First-principles data

- monoclinic ZrO2, La-vacancy pair (La(Zr)–V(O)), charge -2, spin 1/2, on the O site with 3 Zr at a mean 2.09 Å, about C1 symmetry, nucleus: Zr with 7 O at 2.06 to 2.26 Å, 3.55 Å from the atom with the most spin: hybrid DFT (HSE06) net spin within the atom's Voronoi cell 0.009 electrons, s-orbital spin population in the atom's PAW sphere 0.002 electrons, d-orbital spin population in the atom's PAW sphere 0.007 electrons
- monoclinic HfO2 (P21/c), Si-W pair (Si(Hf)–W(Hf)), charge -2, spin 1, about C1 symmetry, nucleus: Hf with 7 O at 2.07 to 2.22 Å, 3.16 Å from the atom with the most spin: DD-PBE0 on HSE06 geometries (remark: may be spin-contaminated) net spin within the atom's Voronoi cell 0.002 electrons
- cubic InP (F-43m), P-Si pair (P(In)–Si(In)), charge +2, spin 1/2, about Cs symmetry, nucleus: In with 4 P at 2.54 to 2.63 Å, 6.7 Å from the atom with the most spin: PBEsol on HSE06 geometries net spin within the atom's Voronoi cell 0.027 electrons
- wurtzite AlN, Mg-Si pair (Mg(Al)–Si(Al)), charge +1, spin 1/2, about C1 symmetry, nucleus: Si with 4 N at 1.74 to 1.79 Å, part of the defect, 3.78 Å from the atom with the most spin: PBEsol on HSE06 geometries net spin within the atom's Voronoi cell 0.000 electrons
- Ge-I, Ti interstitial, at the measured lattice, charge +2, spin 1, about C3v symmetry, nucleus: Ge with 4 Ge at 2.43 to 2.52 Å and 1 Ti at 2.61 Å, 2.61 Å from the atom with the most spin: DD-PBE0 on HSE06 geometries net spin within the atom's Voronoi cell 0.053 electrons
- ordered Hf0.5Zr0.5O2 (Pc), La-Ta pair (La(Hf)–Ta(Hf)), polar orthorhombic phase, Hf and Zr in alternate (001) planes, charge +1, spin 1/2, about C1 symmetry, nucleus: Hf with 7 O at 2.03 to 2.26 Å, 2.1 Å from the atom with the most spin: r2SCAN on HSE06 geometries (remark: a lower, rearranged state exists) net spin within the atom's Voronoi cell -0.011 electrons
- 4H-SiC, P-Ti pair (P(Si)–Ti(Si)), 4H polytype, charge 0, spin 1/2, on the quasi-cubic site of Si and the quasi-cubic site of Si, about C1 symmetry, nucleus: Ti with 4 C at 2.02 to 2.11 Å, part of the defect and with the most spin: DD-PBE0 on HSE06 geometries net spin within the atom's Voronoi cell 0.755 electrons
- ZB GaAs, S-vacancy pair (S(As)–V(Ga)), charge 0, spin 1, about Cs symmetry, nucleus: Ga with 4 As at 2.44 to 2.47 Å, 2.44 Å from the atom with the most spin, mean of 2 alike: DD-PBE0 on HSE06 geometries (remark: the ground state is unsure) net spin within the atom's Voronoi cell 0.013 electrons
- wurtzite GaN (P63mc), Fe-In pair (Fe(Ga)–In(Ga)), charge 0, spin 5/2, about Cs symmetry, nucleus: Ga with 4 N at 1.94 to 1.96 Å, 3.19 Å from the atom with the most spin, mean of 2 alike: r2SCAN on HSE06 geometries net spin within the atom's Voronoi cell 0.011 electrons
- ZrSiO4 (I41/amd), F on O's site next to a vacancy of O, charge -2, spin 1/2, about Cs symmetry, nucleus: Si with 2 O at 1.73 Å and 1 Zr at 2.52 Å, 2.52 Å from the atom with the most spin: hybrid DFT (HSE06) net spin within the atom's Voronoi cell 0.176 electrons, s-orbital spin population in the atom's PAW sphere -0.008 electrons, atomic p spin population ρ_p (PAW sphere) 0.027 electrons, d-orbital spin population in the atom's PAW sphere 0.017 electrons
- β-Si3N4 (P63/m), Tc on Si's site, charge 0, spin 1/2, about Cs symmetry, nucleus: Tc with 4 N at 1.87 to 2.02 Å, part of the defect and with the most spin: PBEsol on HSE06 geometries net spin within the atom's Voronoi cell 0.659 electrons
- α-quartz SiO2 (P3221), interstitial Ir, charge 0, spin 1/2, about C1 symmetry, nucleus: Si with 4 O at 1.61 to 1.63 Å, 2.67 Å from the atom with the most spin: r2SCAN on HSE06 geometries net spin within the atom's Voronoi cell 0.000 electrons
- zinc-blende Si0.5Ge0.5 (F-43m), Hg-on-Si substitution, an ordered alloy, charge +1, spin 3/2, about Td symmetry, nucleus: Hg with 4 Ge at 2.59 to 2.60 Å, part of the defect and with the most spin: hybrid DFT (HSE06) (remark: the ground state is unsure; probably depends on the cell's size; sensitive to the k-mesh) net spin within the atom's Voronoi cell 0.340 electrons, s-orbital spin population in the atom's PAW sphere -0.014 electrons, atomic p spin population ρ_p (PAW sphere) 0.184 electrons, d-orbital spin population in the atom's PAW sphere 0.034 electrons
- alpha-Al2O3 (R-3c), Cr on Al's site, charge -2, spin 5/2, about C3 symmetry, nucleus: Cr with 3 O at 2.01 Å, part of the defect and with the most spin: PBEsol on HSE06 geometries net spin within the atom's Voronoi cell 4.236 electrons
- hexagonal La2O3 (P-3m1), Y on La's site next to Zr on La's site, charge 0, spin 1/2, about Cs symmetry, nucleus: La with 7 O at 2.38 to 2.68 Å, 4.0 Å from the atom with the most spin, mean of 2 alike: hybrid DFT (HSE06) (remark: this charge is never the stable one) net spin within the atom's Voronoi cell 0.005 electrons, d-orbital spin population in the atom's PAW sphere 0.003 electrons, f-orbital spin population in the atom's PAW sphere 0.001 electrons
- cubic GaP, Si-vacancy pair (Si(Ga)–V(Ga)), charge -1, spin 1/2, about C1 symmetry, nucleus: P with 3 Ga at 2.35 Å, with the most spin: PBEsol on HSE06 geometries net spin within the atom's Voronoi cell 0.442 electrons
- rutile SnO2 (P42/mnm), Hg on Sn's site, charge +1, spin 1/2, about C2h symmetry, nucleus: Sn with 6 O at 2.03 to 2.07 Å, 2.04 Å from the atom with the most spin, mean of 2 alike: PBEsol on HSE06 geometries net spin within the atom's Voronoi cell 0.000 electrons
- wurtzite ZnO, Cu-Li pair (Cu(Zn)–Li(i)), charge +1, spin 1/2, about C1 symmetry, nucleus: Cu with 4 O at 1.87 to 2.29 Å and 1 Li at 2.41 Å, part of the defect and with the most spin: hybrid DFT (HSE06) net spin within the atom's Voronoi cell 0.769 electrons, s-orbital spin population in the atom's PAW sphere 0.010 electrons, atomic p spin population ρ_p (PAW sphere) 0.007 electrons, d-orbital spin population in the atom's PAW sphere 0.744 electrons
- diamond cubic Si (Fd-3m), Sn-Co pair (Sn(Si)–Co(i)), charge +1, spin 1, about C2v symmetry, nucleus: Si with 4 Si at 2.35 to 2.36 Å, 4.48 Å from the atom with the most spin, mean of 2 alike: r2SCAN on HSE06 geometries net spin within the atom's Voronoi cell 0.007 electrons
- ZnGaInO4 (P2/m), W-on-In substitution, Ga and Zn ordered in rows, charge +1, spin 1, on the In site with 6 O at a mean 2.19 Å, about C2h symmetry, nucleus: W with 6 O at 2.02 to 2.13 Å, part of the defect and with the most spin: DD-PBE0 on HSE06 geometries (remark: sensitive to the k-mesh) net spin within the atom's Voronoi cell 1.534 electrons
- cubic diamond (C), Au on a lattice site, charge -1, spin 1, about C3v symmetry, nucleus: C with 4 C at 1.51 to 1.55 Å, 3.99 Å from the atom with the most spin, mean of 3 alike: r2SCAN on HSE06 geometries net spin within the atom's Voronoi cell 0.020 electrons
- C-type Y2O3, Al-Zr pair (Al(Y)–Zr(Y)), charge 0, spin 1/2, on the Y site with 6 O at a mean 2.28 Å and the Y site with 6 O at a mean 2.28 Å, about C1 symmetry, nucleus: Y with 6 O at 2.22 to 2.46 Å, 3.79 Å from the atom with the most spin: r2SCAN on HSE06 geometries net spin within the atom's Voronoi cell 0.182 electrons